DFT results

1. Ge/Ti co-substituted Pca2₁ ZrO2 (Ge on 3.12% of cation sites, Ti on 3.12% of cation sites), stress-free, one Zr30GeTiO64 SQS, monodomain, 1 = long axis, 3 = polarization direction with fluorite as the nonpolar reference: LDA (remark: not checked against measurements) elastic modulus C11 358 GPa, elastic modulus C22 379 GPa, elastic modulus C33 372 GPa, elastic modulus C23 127 GPa, elastic modulus C13 112 GPa, elastic modulus C12 141 GPa
2. superlattice of alternating (001) layers of anatase TiO2 and ZrO2, 3 and 1 cation planes in turn, stress-free, space group C2, the ideal anatase cell's axes a ≤ b, single domain at 0 K and fixed strain: PBEsol (remark: the same calculation in r2SCAN+rVV10 missed its lab check; the cell is polar, so this may be a frozen ferroelectric's response) lowest principal value of the static dielectric constant κ 22.4, intermediate principal static relative permittivity 59.7, largest eigenvalue of the static dielectric tensor 69.6
3. β-Si3N4(0001) with surface group densities of 6.0 nm⁻² (OH) and 6.0 nm⁻² (NH), tetrakis(tert-butoxo)hafnium adsorbed, in-plane cell area 1.50 nm²: r²SCAN+rVV10 (remark: the slab has a lower form) adsorption-induced dipole moment per cell, positive if its positive end points away from the surface 1.21 e Å, ZPE correction to the adsorption energy 0.06 eV, ΔS_ads^harm at 250 °C, 1 bar -259 J/(mol K)
4. α-quartz SiO2(0001) with a geminal silanol density of 9.7 × 10^14 OH/cm², etch step (*O)SiF3 + H2O(g) → *OH + SiF3(OH)(g) (H2O breaking the last Si-O back bond; once the site has reacted with 1 HF), 1.44 nm² slab cell: ωB97M-V//r²SCAN+rVV10 with a CCSD(T) cluster correction (remark: not checked against measurements) E_ads before reaction (negative = bound) -0.26 eV, reaction energy from the separated reactants to the separated products 0.19 eV, energy of reaction from the isolated reactants to the adsorbed products, without desorption -0.32 eV, ΔE_des of the gaseous product 0.51 eV